Compound  System  Functional  Remark  ¹⁹⁵Pt hyperfine A-tensor eigenvalue closest to zero [MHz]  Intermediate-magnitude principal value of the ¹⁹⁵Pt hyperfine tensor [MHz]  Principal component of A(¹⁹⁵Pt) with the largest absolute value [MHz]  Core-polarization part of the isotropic ¹⁹⁵Pt hyperfine coupling [MHz]
α-quartz SiO2  Pt substitutional on Si, charge 0, spin 1, about C2 symmetry, nucleus: Pt with 4 O at 1.87 to 1.89 Å, part of the defect and with the most spin  HSE  transition-metal guests' couplings missed their lab check; much of the isotropic part may be the PAW potential's error; the orbital term is left out, and may be large  -506  -694  -741  -1013
diamond cubic Si  substitutional N paired with substitutional Pt, charge 0, spin 1/2, about C1 symmetry, nucleus: Pt with 3 Si at 2.33 to 2.37 Å and 1 N at 2.48 Å, part of the defect and with the most spin  HSE  transition-metal guests' couplings missed their lab check; this charge is never the stable one; much of the isotropic part may be the PAW potential's error; the orbital term is left out, and may be large  260  -548  -612  -159